First-principles data

| formula | symmetry | system | theory | remark | change in unrelaxed cleavage energy per Si atom with respect to the pristine crystal [eV] | rigid-block cohesive strength estimated at the separation of maximum traction in r2SCAN [GPa] | relative change in peak traction compared with the pure crystal, estimated at the r2SCAN peak opening [%] |
|---|---|---|---|---|---|---|---|
| TaN | P-6m2, No. 187 | (10-10) cleavage through a layer of substitutional Si on Ta sites, WC-type, Si at 2.95 atoms/nm² (1 per 4 primitive cells of the plane), neutral cell, cleavage between planes 1.70 Å apart, N outermost on one fracture face and Ta on the other | RPBE on rescaled r2SCAN geometries | not checked against measurements; may be of another magnetic state | -3.06 | 39.1 | -29.4 |